DFT results

[r²SCAN+rVV10] Sr2SnO4 [Pbam]: magnetization M = 0.00 μB/atom